Simulation summary

Q: What does DFT (r2SCAN) give for PtSn2 [P21/c]?
A: The average Bader volume per Pt atom is 24.3 Å³ and the average Bader volume per Sn atom is 22.7 Å³.

Q: What does DFT (r2SCAN) give for Mn2Pd6Au [Fmmm]?
A: The average Bader volume per Mn atom is 10.9 Å³, the average Bader volume per Pd atom is 16.1 Å³ and the average Bader volume per Au atom is 17.8 Å³.

Task: estimate the r2SCAN+U result for SrV4O9 [P4/n].
Answer: average Bader volume per Sr atom 16.1 Å³, average Bader volume per V atom 8.1 Å³ and average Bader volume per O atom 15.2 Å³

Q: What does DFT (r2SCAN) give for Ba2MgAu3Ge4 [P-4m2]?
A: The average Bader volume per Ba atom is 25.6 Å³, the average Bader volume per Mg atom is 7.2 Å³, the average Bader volume per Au atom is 26.5 Å³ and the average Bader volume per Ge atom is 23.2 Å³.

Task: estimate the r2SCAN+rVV10 result for C14H12InN5O8 [Aea2].
Answer: average Bader volume per In atom 12.0 Å³, average Bader volume per C atom 8.6 Å³, average Bader volume per O atom 16.9 Å³, average Bader volume per N atom 12.0 Å³ and average Bader volume per H atom 5.6 Å³

Task: estimate the DFT (r2SCAN) result for CuAgSn [F-43m].
Answer: average Bader volume per Cu atom 14.2 Å³, average Bader volume per Ag atom 20.2 Å³ and average Bader volume per Sn atom 23.0 Å³

Q: What does DFT (r2SCAN) give for sodium pentafluoroantimonate(III) [P212121]?
A: The average Bader volume per Na atom is 8.3 Å³, the average Bader volume per Sb atom is 21.1 Å³ and the average Bader volume per F atom is 16.5 Å³.

Task: estimate the r2SCAN+U result for Cu3As4O6F6 [I23].
Answer: average Bader volume per Cu atom 8.6 Å³, average Bader volume per As atom 16.5 Å³, average Bader volume per O atom 13.3 Å³ and average Bader volume per F atom 14.2 Å³

Task: estimate the DFT (r2SCAN) result for Ba3H5I [Cmcm].
Answer: average Bader volume per Ba atom 27.5 Å³, average Bader volume per H atom 13.3 Å³ and average Bader volume per I atom 48.6 Å³

Q: What does DFT (r2SCAN) give for Au3Sn4As [Cmmm]?
A: The average Bader volume per Au atom is 25.8 Å³, the average Bader volume per Sn atom is 20.8 Å³ and the average Bader volume per As atom is 24.6 Å³.

Task: estimate the DFT (r2SCAN) result for LiCm(CO3)2 [C2/c].
Answer: average Bader volume per Li atom 3.0 Å³, mean Bader volume per curium atom 16.3 Å³, average Bader volume per C atom 3.1 Å³ and average Bader volume per O atom 13.8 Å³

Task: estimate the r2SCAN+rVV10 result for Cs2Tl2Se3 [C2/m].
Answer: average Bader volume per Cs atom 39.1 Å³, average Bader volume per Tl atom 31.1 Å³ and average Bader volume per Se atom 38.8 Å³

Q: What does r2SCAN+U give for BaHo2CoO5 [Pnma]?
A: The average Bader volume per Ba atom is 22.5 Å³, the average Bader volume per Ho atom is 12.6 Å³, the average Bader volume per Co atom is 9.6 Å³ and the average Bader volume per O atom is 13.0 Å³.

Q: What does DFT (r2SCAN) give for La3Ni7Ga2 [R-3m]?
A: The average Bader volume per La atom is 20.1 Å³, the average Bader volume per Ni atom is 14.7 Å³ and the average Bader volume per Ga atom is 14.0 Å³.

Q: What does r2SCAN+U give for LiV3O(PO4)3 [P21/m]?
A: The average Bader volume per Li atom is 3.9 Å³, the average Bader volume per V atom is 8.0 Å³, the average Bader volume per P atom is 2.8 Å³ and the average Bader volume per O atom is 15.3 Å³.

Q: What does DFT (r2SCAN) give for Li2IrSi3 [P63/mmc]?
A: The average Bader volume per Li atom is 3.4 Å³, the average Bader volume per Ir atom is 26.3 Å³ and the average Bader volume per Si atom is 17.2 Å³.

Q: What does DFT (r2SCAN) give for Ca3Ce2UN6 [C2/m]?
A: The average Bader volume per Ca atom is 12.7 Å³, the average Bader volume per Ce atom is 17.4 Å³, the average Bader volume per U atom is 16.3 Å³ and the average Bader volume per N atom is 16.4 Å³.

Task: estimate the DFT (r2SCAN) result for CaCoIrP2 [I-4m2].
Answer: average Bader volume per Ca atom 12.1 Å³, average Bader volume per Co atom 11.8 Å³, average Bader volume per Ir atom 19.1 Å³ and average Bader volume per P atom 16.4 Å³

Task: estimate the r2SCAN+rVV10 result for C11H8Br2 [P-1].
Answer: average Bader volume per C atom 10.2 Å³, average Bader volume per H atom 6.7 Å³ and average Bader volume per Br atom 34.6 Å³

Q: What does DFT (r2SCAN) give for RbAcNb2O7 [P4/mmm]?
A: The average Bader volume per Rb atom is 28.1 Å³, the average Bader volume per Ac atom is 19.4 Å³, the average Bader volume per Nb atom is 9.4 Å³ and the average Bader volume per O atom is 15.1 Å³.

Q: What does DFT (r2SCAN) give for Sr2Co2CP2 [C2/m]?
A: The average Bader volume per Sr atom is 17.8 Å³, the average Bader volume per Co atom is 12.5 Å³, the average Bader volume per C atom is 13.9 Å³ and the average Bader volume per P atom is 23.8 Å³.

Q: What does DFT (r2SCAN) give for ScTaPt2 [Amm2]?
A: The average Bader volume per Sc atom is 9.9 Å³, the average Bader volume per Ta atom is 14.2 Å³ and the average Bader volume per Pt atom is 22.3 Å³.

Task: estimate the DFT (r2SCAN) result for AgSiBO4 [I-4].
Answer: average Bader volume per Ag atom 18.4 Å³, average Bader volume per Si atom 2.8 Å³, average Bader volume per B atom 1.1 Å³ and average Bader volume per O atom 13.9 Å³

Q: What does DFT (r2SCAN) give for WFe2Ni9 [P4/mmm]?
A: The average Bader volume per W atom is 13.2 Å³, the average Bader volume per Fe atom is 10.3 Å³ and the average Bader volume per Ni atom is 11.1 Å³.

Task: estimate the DFT (r2SCAN) result for BaCu5As3 [Cmcm].
Answer: average Bader volume per Ba atom 25.1 Å³, average Bader volume per Cu atom 13.2 Å³ and average Bader volume per As atom 21.2 Å³

Q: What does r2SCAN+rVV10 give for Y2SnAs [R-3m]?
A: The average Bader volume per Y atom is 16.6 Å³, the average Bader volume per Sn atom is 40.8 Å³ and the average Bader volume per As atom is 33.0 Å³.

Task: estimate the DFT (r2SCAN) result for NiRuIr2 [P4/mmm].
Answer: average Bader volume per Ni atom 9.8 Å³, average Bader volume per Ru atom 12.4 Å³ and average Bader volume per Ir atom 15.2 Å³

Q: What does DFT (r2SCAN) give for SrAu2ZnSi [I-4m2]?
A: The average Bader volume per Sr atom is 18.9 Å³, the average Bader volume per Au atom is 27.0 Å³, the average Bader volume per Zn atom is 14.5 Å³ and the average Bader volume per Si atom is 17.0 Å³.

Task: estimate the DFT (r2SCAN) result for Li5H4F [R-3m].
Answer: average Bader volume per Li atom 3.3 Å³, average Bader volume per H atom 12.6 Å³ and average Bader volume per F atom 13.8 Å³

Q: What does DFT (r2SCAN) give for MgNiRh2 [I-4m2]?
A: The average Bader volume per Mg atom is 4.8 Å³, the average Bader volume per Ni atom is 13.1 Å³ and the average Bader volume per Rh atom is 17.8 Å³.

Task: estimate the DFT (r2SCAN) result for LaMn2As2 [I4/mmm].
Answer: average Bader volume per La atom 23.7 Å³, average Bader volume per Mn atom 13.4 Å³ and average Bader volume per As atom 26.0 Å³

Task: estimate the r2SCAN+rVV10 result for NaInPaCl6 [P-31c].
Answer: average Bader volume per Na atom 9.1 Å³, average Bader volume per In atom 31.1 Å³, average Bader volume per Pa atom 19.7 Å³ and average Bader volume per Cl atom 35.7 Å³